Simulation summary

Within optB88-vdW on rev-vdW-DF2 geometries, an ordered monolayer of the carboxylic acid C12H24O3 (R-COOH → RCOO* + ½ H2, R = 11-hydroxyundecyl) on bare Ta(110) (remark: not checked against measurements; a small difference, which magnifies errors; at one density or more, a carboxylate has bent over, and binds through its carbon too) is found to have a ΔE per added molecule (3.72 → 4.35 molecules/nm², ΔE < 0 favorable) of -3.4 eV and a ΔE per added molecule (4.35 → 5.21 molecules/nm², ΔE < 0 favorable) of -3.8 eV.
Within r²SCAN, Ag diffusion along the Σ5 (001) twist grain boundary in fcc Cu (remark: this method missed its lab check) is found to have an activation enthalpy of diffusion in the [310] direction, including any defect formation enthalpy of 0.94 eV, an activation enthalpy of diffusion in the [-130] direction, including any defect formation enthalpy of 1.06 eV, an activation energy in the easiest direction minus the bulk value of -0.86 eV and a segregation-corrected activation energy difference, Qgb + E_seg − Q_bulk (easiest direction) of -1.38 eV.
Within r²SCAN, an oxygen vacancy paired with carbon substituting for oxygen in orthorhombic HfO2 (space group Pca21) (charge +3, at a 3-fold site of O and a 4-fold site of O, C1 symmetry, local vibrational mode: the only one, mainly a stretch of O-C) (remark: its lab check passed, but had no case like this) is found to have a harmonic frequency of 1031 cm⁻¹, a harmonic LVM frequency (defect carbon as ¹³C instead of ¹²C) of 1004 cm⁻¹ and an ω_harm (¹⁶O→¹⁸O, one O at 1.41 Å from defect C) of 1014 cm⁻¹.
Within HSE06 on r²SCAN geometries, Zr-doped α-Ga2O3 (R-3c) with 3.12% of the Ga sites substituted (1.3×10²¹ cm⁻³) (regularly spaced neutral dopants, constrained to the pristine r2SCAN cell, no SO coupling) (remark: not checked against measurements) is found to have a mean energy of the Zr d level in the conduction band relative to the VBM of 6.73 eV, an onset of the Zr d band within the conduction band, measured from the valence band top of 6.63 eV, a highest energy of the Zr d manifold in the CB relative to the VB edge of 6.85 eV, a Zr d-level filling in the conduction band of 0.0 % and a degree of localisation on Zr of the Zr d level in the conduction band of 62 %.
the gas-phase silylation reaction SiBr4 + SiHCl3 → SiBr3SiCl3 + HBr was studied in ωB97X-D3(BJ), where its entropy of reaction at 298 K and 1 bar equals -11.1 J/(mol K) and its ΣZPE(products) − ΣZPE(reactants) equals -6.9 kJ mol⁻¹.
Within r²SCAN on HSE06 geometries, zirconium substituting for aluminum paired with beryllium substituting for aluminum in wurtzite AlN (space group P63mc) (charge +1, spin 1/2, about C1 symmetry, nucleus: N with 4 Al at 1.89 to 1.90 Å, 2.87 Å from the atom with the most spin) is found to have an e²Qq/h (¹⁴N) of 0.22 MHz and a Voronoi spin population of the atom of 0.051 electrons.
the reaction NbCl5* → NbCl4* + Cl* on Si-terminated NbSi2(10-12) precovered with 9.8 H per nm² (1.53 nm² cell) was studied in harmonic transition-state theory on RPBE//rev-vdW-DF2 (remark: the surface itself rearranges; the layer rearranges into a higher form than its reference, and a lower one may exist; may be too fast, as any rise to the separated fragments isn't counted; the reactant is unbound in this method, so this means little), where its log₁₀ of the forward rate constant kf (s⁻¹) at 200 °C equals 10.8, its log₁₀ of the forward rate constant kf (s⁻¹) at 300 °C equals 11.2 and its log₁₀ of the forward rate constant kf (s⁻¹) at 400 °C equals 11.4.
an excess oxygen atom in a-W50Si20N30 (avg. across cells) was studied in r²SCAN on a learned potential's geometries (remark: an unconverged hop may be higher; a learned potential made the glass), where its ⟨a⟩ along the easiest percolating path equals 1.5 angstrom.